Computed values

We ran r2SCAN+rVV10 on a free-standing slab model of the (101) surface of polar orthorhombic Pmn2_1 HfO2 containing 6 cation layers (indexed on a 3.4 × 5.1 × 3.8 Å cell, with 1 H2O taken up on each face per 26 Å² cell, faces named by its polarization as cut) (remark: this method missed its lab check; the film left that phase as it relaxed, and what it became depends on the search; rough, as the bare film leaves this phase) and found that its energy change from the bare film (per H2O taken up, negative if favorable) is -1.874 eV. When an unsupported 12-cation-layer (101) slab cleaved from ferroelectric o-Hf0.5Zr0.5O2 (Pca21) (polar axis c, Hf and Zr in alternate planes, with 1 × (F⁻ added on the positive face and O replaced by F on the negative face) per 37 Å² cell) is calculated with LDA on r2SCAN+rVV10 geometries (remark: not checked against measurements; the bare film is only metastable), the energy change from the bare film (per pair of charges put on the faces, taking up HF and giving off H2O, negative if favorable) is -4.488 eV. When a free-standing (112) film of 8 cation layers cut from tetragonal (P42/nmc) ZrO2 (indexed on a 3.6 × 3.6 × 5.2 Å cell, with 1 × (O replaced by 2 Cl) on each face per 37 Å² cell) is calculated with one-shot HSE06 on r2SCAN+rVV10 orbitals and geometries (remark: not checked against measurements; the bare film is only metastable; it may have no barrier to the lower form; only metastable), the energy change from the bare film (per O replaced by 2 Cl, taking up HCl and giving off H2O, negative if favorable) is -2.541 eV and the change in ionisation energy from the bare film (from the bulk band edge, mean of both faces) is 2.07 eV.